A Cr-for-Zr substitution (CrZr) in m-ZrO2 (charge -1, spin 3/2, about C1 symmetry, nucleus: Zr with 7 O at 2.05 to 2.31 Å, 3.3 Å from the atom with the most spin) was studied in r²SCAN on HSE06 geometries (remark: not checked against measurements), where its quadrupole coupling eQVzz/h of ⁹¹Zr equals -28.2 MHz.
The Sr-W pair (SrHf–WHf) in ordered Hf0.5Zr0.5O2 (Pc) (polar orthorhombic phase, Hf and Zr in alternate (001) planes, charge -2, spin 1, about C1 symmetry, nucleus: Zr with 7 O at 2.04 to 2.25 Å, 3.43 Å from the atom with the most spin) was studied in HSE06 hybrid DFT (remark: not checked against measurements), where its quadrupole coupling eQVzz/h of ⁹¹Zr equals 18.7 MHz and its field-gradient asymmetry η equals 0.72.